Formula; System; Method; Remark; Result
amorphous indium gallium zinc oxide with an atomic ratio of In:Ga:Zn = 1:2:1; "Ga atom (bonded to 4 O; 2.86 Å from the defect) at interstitial H (charge +1; as a hydroxyl; nearest metals Ga at 2.3 Å, Ga at 2.4 Å, In at 2.8 Å, Ga at 2.9 Å and In at 3.0 Å)"; HSE06 on r²SCAN geometries; "such values missed their lab check; a learned potential made the glass; includes a lasting rearrangement of the glass"; quadrupole coupling C_Q of ⁷¹Ga -15.3 MHz
amorphous indium gallium zinc oxide with an atomic ratio of In:Ga:Zn = 4:1:1; "Ga atom (bonded to 4 O; 3.91 Å from the defect) at an O vacancy with one H 4.1 Å away (charge -1; as H on metal; the missing O was bonded to 3 In and 1 Ga; the metals nearest to the vacant site are In at 1.6 Å, In at 1.7 Å, In at 2.5 Å, In at 3.3 Å and In at 3.4 Å)"; LAK on r²SCAN geometries; "such values missed their lab check; a learned potential made the glass; it may ionize in a larger cell; metals trap two of the electrons, and in HSE06 such forms are almost never as stable as charge +1"; quadrupole coupling C_Q of ⁷¹Ga -12.2 MHz
amorphous indium-gallium oxide (2:1 In:Ga); Ga atom (bonded to 4 O at 1.88 to 1.93 Å), pristine, quenched model 8; HSE06 on r²SCAN geometries; "such values missed their lab check; a learned potential made the glass"; quadrupole coupling C_Q of ⁷¹Ga -18.0 MHz
amorphous indium gallium zinc oxide with an atomic ratio of In:Ga:Zn = 3:2:1; Ga atom (bonded to 4 O at 1.80 to 1.88 Å), pristine, quenched model 6; DFT-r2SCAN; "such values missed their lab check; a learned potential made the glass"; "quadrupole coupling C_Q of ⁷¹Ga -18.4 MHz; field-gradient asymmetry η 0.76"
amorphous indium-gallium oxide (1:5 In:Ga); "Ga atom (bonded to 4 O; to 5 O without the defect; 2.19 Å from the defect) at an O vacancy with one H 2.8 Å away (charge -1; as H on metal; the missing O was bonded to 3 Ga; the metals nearest to the vacant site are Ga at 1.5 Å, Ga at 1.7 Å, Ga at 2.2 Å, Ga at 3.2 Å and Ga at 3.3 Å)"; HSE06 on r²SCAN geometries; "such values missed their lab check; a learned potential made the glass; metals trap two of the electrons, and in HSE06 such forms are almost never as stable as charge +1"; quadrupole coupling C_Q of ⁷¹Ga 24.0 MHz
amorphous gallium-zinc oxide (5:1 Ga:Zn); "Ga atom (bonded to 5 O; 3.92 Å from the defect) at an O vacancy (charge +2; the missing O was bonded to 2 Ga and 1 Zn; nearest metals Ga at 2.1 Å, Ga at 2.5 Å, Zn at 2.6 Å, Ga at 2.9 Å and Ga at 3.3 Å)"; HSE06 on r²SCAN geometries; "such values missed their lab check; a learned potential made the glass; includes a lasting rearrangement of the glass; the sign means little, as η is near 1"; quadrupole coupling C_Q of ⁷¹Ga 8.1 MHz
amorphous indium gallium zinc oxide with an atomic ratio of In:Ga:Zn = 1:4:1; Ga atom (bonded to 5 O at 1.85 to 1.98 Å), pristine, quenched model 3; DFT-r2SCAN; "such values missed their lab check; a learned potential made the glass"; "quadrupole coupling C_Q of ⁷¹Ga 18.2 MHz; field-gradient asymmetry η 0.01"
amorphous In-Ga-Zn oxide (In:Ga:Zn = 2:1:3); "Ga atom (bonded to 4 O; 3.68 Å from the defect) at interstitial H (charge +1; as a hydroxyl; nearest metals In at 2.5 Å, In at 2.7 Å, In at 2.8 Å, Zn at 2.9 Å and Zn at 3.1 Å)"; DFT-r2SCAN; "such values missed their lab check; a learned potential made the glass; the sign means little, as η is near 1"; "quadrupole coupling C_Q of ⁷¹Ga 11.6 MHz; field-gradient asymmetry η 1"
amorphous InGaZnO4 of low density (5.53 g/cm³); "Ga atom (bonded to 4 O; 3.43 Å from the defect) at an O vacancy with one H 2.7 Å away (charge -1; as H on metal; the missing O was bonded to 1 Ga and 2 Zn; the metals nearest to the vacant site are Ga at 1.4 Å, Zn at 1.8 Å, Ga at 2.9 Å, Zn at 3.4 Å and Ga at 3.7 Å)"; HSE06 on r²SCAN geometries; "such values missed their lab check; a learned potential made the glass; metals trap two of the electrons, and in HSE06 such forms are almost never as stable as charge +1"; quadrupole coupling C_Q of ⁷¹Ga -17.2 MHz
amorphous indium gallium zinc oxide with an atomic ratio of In:Ga:Zn = 1:3:2; "Ga atom (bonded to 4 O; 2.31 Å from the defect) at interstitial H (charge -1; as a hydroxyl; nearest metals Ga at 2.3 Å, Zn at 2.5 Å, Zn at 3.0 Å, In at 3.2 Å and Zn at 3.4 Å)"; LAK on r²SCAN geometries; "such values missed their lab check; a learned potential made the glass; metals trap two of the electrons, and in HSE06 such forms are almost never as stable as charge +1"; quadrupole coupling C_Q of ⁷¹Ga 6.1 MHz
amorphous Ga2O3; "Ga atom (bonded to 4 O; 3.27 Å from the defect) at an O vacancy (charge +2; the missing O was bonded to 3 Ga; nearest metals Ga at 1.6 Å, Ga at 2.5 Å, Ga at 2.7 Å, Ga at 3.2 Å and Ga at 3.3 Å)"; DFT-r2SCAN; "such values missed their lab check; a learned potential made the glass"; "quadrupole coupling C_Q of ⁷¹Ga -14.2 MHz; field-gradient asymmetry η 0.36"
amorphous indium gallium zinc oxide with an atomic ratio of In:Ga:Zn = 2:1:2; "Ga atom (bonded to 5 O; 3.83 Å from the defect) at an O vacancy holding one H (charge -1; as H on metal; the missing O was bonded to 2 In and 2 Zn; nearest metals In at 2.0 Å, Zn at 2.0 Å, In at 2.1 Å, Zn at 2.3 Å and Ga at 3.4 Å)"; DFT-r2SCAN; "such values missed their lab check; a learned potential made the glass; it may ionize in a larger cell; metals trap two of the electrons, and in HSE06 such forms are almost never as stable as charge +1; the sign means little, as η is near 1"; "quadrupole coupling C_Q of ⁷¹Ga -15.8 MHz; field-gradient asymmetry η 0.91"